First-principles data

a-In–Sn–Ga–Zn–O (15.7 at.% In, 9.4 at.% Sn, 9 at.% Ga, 5.1 at.% Zn and 60.9 at.% O) by r²SCAN (remark: a learned potential made the glass) → static dielectric constant 15.1
amorphous Hf71Al24Y5 oxide by r²SCAN (remark: a learned potential made the glass) → static dielectric constant 17.8
a-Hf–Zr–La–O (22.6 at.% Hf, 6.5 at.% Zr, 5.1 at.% La and 65.8 at.% O) by r²SCAN (remark: a learned potential made the glass) → static dielectric constant 18.1
a-La–Ti–Nb–Ge–O (16.5 at.% La, 7 at.% Ti, 6 at.% Nb, 5.6 at.% Ge and 64.9 at.% O) by r²SCAN (remark: a learned potential made the glass) → static dielectric constant 19.5
amorphous As23Ge11Si7Se59 by r²SCAN (remark: a learned potential made the glass) → static dielectric constant 9.24
a-SiN0.429 (2.555 g/cm3) by r²SCAN (remark: a learned potential made the glass) → static dielectric constant 13.1
a-Si–Y–O (28.8 at.% Si, 5.5 at.% Y and 65.8 at.% O) by r²SCAN (remark: a learned potential made the glass) → static dielectric constant 5.69
a-Zn–Ga–O (34.2 at.% Zn, 12.6 at.% Ga and 53.2 at.% O) by r²SCAN (remark: a learned potential made the glass) → static dielectric constant 12.2
a-Al–La–O–N (31.8 at.% Al, 11.8 at.% La, 38.3 at.% O and 18 at.% N) by r²SCAN (remark: a learned potential made the glass) → static dielectric constant 16.2
amorphous Ti51Si49 oxide by r²SCAN (remark: a learned potential made the glass) → static dielectric constant 9.43
a-In–Zn–W–Sn–O (15.8 at.% In, 9.5 at.% Zn, 7.3 at.% W, 4 at.% Sn and 63.3 at.% O) by r²SCAN (remark: a learned potential made the glass) → static dielectric constant 14.9
a-La–Ti–O (18.6 at.% La, 17.9 at.% Ti and 63.6 at.% O) by r²SCAN (remark: a learned potential made the glass) → static dielectric constant 23.8